LiSc6RuI12 (11-20) (space group R-3) / r2SCAN+rVV10 / adsorption energy of CO by the try's functional -0.72 eV / length of the adsorbed CO's bond 1.126 Å
Y2AlCr2F15 (space group R-3), (10-110) surface / r2SCAN meta-GGA / adsorption energy of CO by the try's functional -1.11 eV / length of the adsorbed CO's bond 1.118 Å
AgRh2F7 (010) (space group Imma) / r2SCAN meta-GGA / adsorption energy of CO by the try's functional -2.31 eV / length of the adsorbed CO's bond 1.132 Å
LiMg4GaF12 (100) (space group I4_1md) / r2SCAN meta-GGA / adsorption energy of CO by the try's functional -0.76 eV / length of the adsorbed CO's bond 1.120 Å
AgCr2F7 (100) (space group C2/c) / r2SCAN meta-GGA / adsorption energy of CO by the try's functional -1.01 eV / length of the adsorbed CO's bond 1.129 Å